When Ti substituting for Cu at the (211) twin boundary in θ-CuAl2 (with 1.36 solute atoms per square nanometre) is calculated with RPBE (remark: not checked against measurements; may include another fault beside the boundary; a lower, rearranged form isn't counted), the lowest segregation energy relative to the same kind of site in bulk CuAl2 (negative if bound) is -0.62 eV.